Simulation summary

compound & symmetry & system & method & remark & result & experiment \\
\hline
Bi-Pd compound BiPd & P6₃/mmc & +2.4% uniaxial strain along [1-100] & RPBE & - & density of states within about 0.2 eV of the Fermi level 0.491 states/eV per atom; mean Fermi velocity 8.401 10⁵ m/s & - \\
LaCd2Ge2 & P-3m1 & - & GGA-PBEsol & - & density of states within about 0.2 eV of the Fermi level 0.471 states/eV per atom; Drude plasma energy (mean over directions) 4.691 eV; Drude plasma energy (in the basal plane) 4.605 eV; Drude plasma energy (along c) 4.860 eV; resistivity times mean free path, ρλ (mean over directions) 15.39 10⁻¹⁶ Ω m²; resistivity times mean free path, ρλ (in the basal plane) 15.90 10⁻¹⁶ Ω m² & - \\
orthorhombic osmium diboride & Pmmn & at 8 GPa & DFT-LDA & - & density of states within about 0.2 eV of the Fermi level 0.205 states/eV per atom & - \\
palladium platinum cobalt oxide PdPtCo₂O₄ & C2/m & - & DFT-LDA & - & density of states within about 0.2 eV of the Fermi level 0.164 states/eV per atom & - \\
Ti2SiGe & C2/m & +3.6% shear strain between [001] and [010] & GGA-PBEsol & - & density of states within about 0.2 eV of the Fermi level 0.573 states/eV per atom; mean Fermi velocity 3.666 10⁵ m/s; energy relative to the unstrained cell 2.734 meV/atom; shear stress 1.791 GPa & - \\
body-centered cubic potassium & - & at 1 GPa & AM05 & - & density of states within about 0.2 eV of the Fermi level 0.698 states/eV per atom; mean Fermi velocity 8.354 10⁵ m/s; Drude plasma energy (mean over directions) 4.455 eV; resistivity times mean free path, ρλ (mean over directions) 19.75 10⁻¹⁶ Ω m² & K (Im-3m) at ambient pressure: plasma energy = 3.9 eV \\
lithium iron cobalt phosphide Li₂FeCoP₂ & P4̄m2 & +1% biaxial strain in the (001) plane, other dimensions held & r2SCAN+rVV10 & doubtful: the average over energy may be far from the value at the Fermi level itself, and can even change the other way & density of states within about 0.2 eV of the Fermi level 0.219 states/eV per atom & - \\
BaHfSiCl & R3m & - & GGA-PBEsol & - & density of states within about 0.2 eV of the Fermi level 0.500 states/eV per atom; mean Fermi velocity 4.461 10⁵ m/s & - \\
lanthanum manganese iron germanide LaMnFeGe₂ & I4̄m2 & +4.5% uniaxial strain along [110] & RPBE & - & density of states within about 0.2 eV of the Fermi level 1.116 states/eV per atom; spin polarisation near the Fermi level -13.58 %; largest spin moment on one atom 2.865 μB & - \\
SrCaW2S6 & P4/mmm & - & DFT-LDA & doubtful & density of states within about 0.2 eV of the Fermi level 0.323 states/eV per atom & - \\
hafnium zirconium nitride Hf₂Zr₃N₅ & C2/m & +3% shear strain between [001] and [010] & GGA-PBE & - & density of states within about 0.2 eV of the Fermi level 0.317 states/eV per atom & - \\
HfNb₃Si₃Ge & Pm & +1% uniaxial strain along [010] & GGA-PBE & - & density of states within about 0.2 eV of the Fermi level 0.575 states/eV per atom; energy relative to the unstrained cell 0.802 meV/atom; uniaxial stress, positive in tension 1.489 GPa & - \\
tantalum phosphide (TaP) & P6̄m2 & -0.75% biaxial strain in the (11-20) plane & LDA (VWN) & - & density of states within about 0.2 eV of the Fermi level 0.161 states/eV per atom; mean Fermi velocity 4.109 10⁵ m/s & - \\
titanium molybdenum sulfide TiMoS₄ & P6̄m2 & +1.5% biaxial strain in the (0001) plane & r2SCAN+D3(BJ) & doubtful & density of states within about 0.2 eV of the Fermi level 0.171 states/eV per atom & - \\
Al-Ag compound AlAg & C2/m & -1% biaxial strain in the (100) plane & optB88-vdW & - & density of states within about 0.2 eV of the Fermi level 0.358 states/eV per atom; mean Fermi velocity 9.607 10⁵ m/s & - \\
Pt₄SiGe₃ & Pm & - & r²SCAN & - & density of states within about 0.2 eV of the Fermi level 0.232 states/eV per atom & - \\